Computed values

1. AgZn2GaSe4 (space group Pm), Sn substituting for Ga, 1 in 4: r2SCAN net magnetic moment of the simulation cell (spin only) 0.985 Bohr magnetons, largest local spin magnetic moment μ_spin 0.159 Bohr magnetons
2. MgSc2InN (space group P4/mmm), neutral antisite indium on the scandium sublattice, 30-atom cell, from the pure elements: HSE06 (remark: doubtful: it includes the strain energy of another functional's geometry) defect formation energy 3.18 eV
3. CsLiPbSe2 (space group C2/m), (100) slab, 7.6 Å film: HSE06 ionization potential (IP) 4.63 eV
4. Mg4Zr5 (space group I4/mmm), neutral antisite zirconium on the magnesium sublattice, 27-atom cell, Zr-rich: PET-OMat-S (machine-learned potential) defect formation energy 0.08 eV
5. SnB2TiO6 (space group R-3), bismuth substitutional on titanium, 1 in 4: HSE06 (remark: doubtful: the cells may differ in a second way, such as a distortion that only some of them made, so their differences needn't come from the stated change) calculated widest DOS gap near the Fermi level E_F 1.538 eV, calculated E_LUMO − E_HOMO 1.538 eV
6. GdTaO4 (space group P2/c), Hf substituting for Ta, 25% Hf: r2SCAN net magnetic moment of the simulation cell (spin only) 27 Bohr magnetons, largest local spin magnetic moment μ_spin 6.745 Bohr magnetons
7. Nb2Mn3Pt (space group R-3m), neutral antisite manganese on the platinum sublattice, 24-atom cell: vdW-DF DOS within ~0.4 eV of E_F 1.185 states/eV per atom, spin polarisation in the vicinity of the Fermi level -1.00 %, largest local spin magnetic moment μ_spin 1.312 Bohr magnetons
8. ZnInAsSe (space group R3m), (11-20) surface, 16.7 Å film: HSE06 average distance from each atom to its closest neighbor 2.496 Å, extent of the slab's atomic coordinates along the surface normal 15.53 Å, min. internuclear distance 2.437 Å
9. NbWSSe3 (space group Pmn21), freestanding sheet, 2 layers: LDA (remark: doubtful) work function Φ 5.79 eV
10. La2OS2, (010) film, about 8 Å thick (on the ordered crystal's own axes), with Te for the outermost S: PBEsol ionization potential (IP) 4.35 eV
11. Hf3TaRu4 (space group P4/mmm), neutral tantalum vacancy, 32-atom cell: SCAN+rVV10 DOS within ~0.4 eV of E_F 0.200 states/eV per atom
12. RhCo2Pt (space group I-4m2), (100) slab, 3.7 Å film: PBEsol magnetic moment per atom 1.37 μB per atom
13. U2Ir2In (space group P4/mbm), (100) slab, 11.4 Å film: PBEsol surface energy 1.96 J m⁻²
14. Ca2RuZn3 (space group R-3m), zirconium substitutional on calcium, 1 in 8: HSE06 DOS within ~0.4 eV of E_F 0.436 states/eV per atom
15. TaTiNb22 (space group C2/m): HSEsol calculated band-gap energy 0.00 eV
16. NbVMo3 (space group Cmcm), (001) slab, 8.8 Å film: r2SCAN surface energy 2.79 J m⁻²
17. BaScAuTe3 (space group P21/m): r²SCAN+SOC (remark: doubtful: the gap is so narrow that the bands may be inverted) directionally averaged hole effective mass (harmonic mean) 0.296 m_e
18. Ni5SiSe2 (space group I4/mmm): PBEsol+DMFT largest local d moment surviving at long times in the paramagnet 0.082 Bohr magnetons, largest instantaneous d-shell magnetic moment 1.022 Bohr magnetons, m*/m_band 1.332
19. lutetium oxyselenide (space group P-3m1), (11-20) slab, 7.4 Å film: LDA (remark: doubtful: it includes the strain energy of another functional's geometry) surface energy 1.32 J m⁻²
20. MgLaNi2P2 (space group P-3m1), (11-20) slab, 4.0 Å film: r2SCAN DOS within ~0.2 eV of E_F 0.514 states/eV per atom
21. BaCaRh2Ge2 (space group P4mm), antimony substitutional on germanium (site 2 of 2), 1 in 8: AM05 (remark: doubtful: it includes the strain energy of another functional's geometry) ΔE_sub 0.13 eV
22. 1T-platinum(IV) sulfide: r²SCAN+D3(BJ)-ATM+SOC calculated band-gap energy 0.95 eV; vs experiment: band gap 0.95 eV
23. Mg3Y2Co2 (space group Cmmm), (100) surface, 3.7 Å film: PBEsol surface energy 1.19 J m⁻²
24. Pb5SnS4Se2 (space group P-3m1), (10-10) surface, 10.9 Å film: r2SCAN ionization potential (IP) 4.84 eV